Simulation summary

formula; space group; case; method; remark; result; measured
AuNaICl; R3m, No. 160; -; r²SCAN; without LO-TO splitting; highest zone-center phonon frequency 303 cm-1; -
strontium aluminum niobate; I4/m, No. 87; +2.4% uniaxial strain along [110], other dimensions held; r²SCAN; doubtful; static dielectric constant 31.4; unstrained Sr2AlNbO6 (Fm-3m): static permittivity 19 (ceramic, at 8.3 GHz, sintered in oxygen)
Al₂Mo₃Nb₃; Pmm2, No. 25; -; r²SCAN; -; formation energy -0.25 eV/atom; -
Ru₂W₂CN; Pm, No. 6; -; vdW-DF-cx; doubtful: it includes the strain energy of another functional's geometry; formation energy 0.07 eV/atom; -
Hf5In; P-62m; -; GGA-PBEsol; -; "resistivity times mean free path, ρλ (in the basal plane) 21.60 10⁻¹⁶ Ω m²; resistivity times mean free path, ρλ (along c) 17.57 10⁻¹⁶ Ω m²; Poisson's ratio (Hill average) 0.276; longitudinal speed of sound in a polycrystal 3.848 km/s; transverse speed of sound in a polycrystal 2.139 km/s; elastic Debye temperature 255.5 K"; -
Ti2TaMo3; Cmm2; -; GGA-PBEsol; -; bulk modulus 200 GPa; -
A15 V3As; Pm-3n; -; GGA-PBEsol; -; formation energy -0.52 eV/atom; -
HfMgN₂; R3̄m, No. 166; -0.5% uniaxial strain along [0001]; LDA; -; volume 10.8 Å³/atom; -
tetranickel nitride; Pm3̄m, No. 221; +2.4% biaxial strain in the (001) plane; CHGNet 0.3.0 (machine-learned potential); -; volume 10.5 Å³/atom; -
ScHgRbF₆; P312, No. 149; +1.2% uniaxial strain along [11-20]; SOGGA11-X; -; calculated band gap 7.71 eV; -
RhLiAg₂H₆; P3̄m1, No. 164; -; optB88-vdW; -; elastic Debye temperature 184.5 K; -
K2PtSb2; Cmcm; -; r²SCAN; -; calculated band gap 0.58 eV; -
CuLa₂PS₅; Ima2, No. 46; -; r²SCAN; -; calculated smallest direct gap 1.932 eV; -
Sn₃CdSe₄; P4/mmm, No. 123; -; LDA; doubtful: it includes the strain energy of another functional's geometry; formation energy -0.41 eV/atom; -
NbFeF₆; Fm3̄m, No. 225; -1% biaxial strain in the (001) plane; r²SCAN; doubtful: the cells may be in different spin or electronic states, so their differences needn't come from the stated change; "density of states within about 0.2 eV of the Fermi level 0.551 states/eV per atom; largest spin moment on one atom 3.677 μB; energy relative to the unstrained cell -0.021 meV/atom; mean in-plane stress, positive in tension -3.102 GPa"; -
PtPd₂MnO₆; Cmmm, No. 65; -; MACE-MPA-0 (machine-learned potential); -; volume 11.7 Å³/atom; -